{"formula": "amorphous SiO2 with 4.1 OH per nm²", "case": "reaction O-[C3H9Si]* + Ru(EtCp)(dmpd) → O-Ru(EtCp)* + [C3H9Si]dmpd (Ru(EtCp)(dmpd) = (2,4-dimethylpentadienyl)(ethylcyclopentadienyl)ruthenium) at a full inhibitor layer of (dimethylamino)trimethylsilane (bound by SiMe3(NMe2) + H* → SiC3H9* + C2H7N; 2.8 per nm²), less one molecule per cell,, 1.45 nm² cell, gas at 10 Pa", "xc": "transition-state theory on rev-vdW-DF2//r2SCAN+rVV10", "remark": "not checked against measurements; a higher saddle may lie on the way; from a constrained structure, not a true saddle; one patch of a glass that a learned potential made; the separated products may be too high; the slab has a lower form; with estimated vibrations", "log10(r_net / s⁻¹) per site at 150 °C, competing reactions neglected": -32.0, "log10(r_net / s⁻¹) per site at 250 °C, competing reactions neglected": -25.4, "log10(r_net / s⁻¹) per site at 350 °C, competing reactions neglected": -20.9}
{"formula": "amorphous Si3N4 with 4.3 NH2 and 4.3 NH per nm²", "case": "reaction RuO4 → RuO4* (in which the surface's Si-N bond parts) at a full inhibitor layer of butanoic acid (bound by nPrCOOH + NH2* → C4H7O2* + NH3; 4.3 per nm²), less one molecule per cell,, 1.16 nm² cell, gas at 10 Pa", "xc": "transition-state theory on rev-vdW-DF2//r2SCAN+rVV10", "remark": "not checked against measurements; from a constrained structure, not a true saddle; its edge-sharing tetrahedra may be unusually reactive; one patch of a glass that a learned potential made; other bonds change too; the final products' energy is unknown; the slab has a lower form; with estimated vibrations", "log10(r_net / s⁻¹) per site at 150 °C, competing reactions neglected": -50.4, "log10(r_net / s⁻¹) per site at 250 °C, competing reactions neglected": -40.6, "log10(r_net / s⁻¹) per site at 350 °C, competing reactions neglected": -33.9}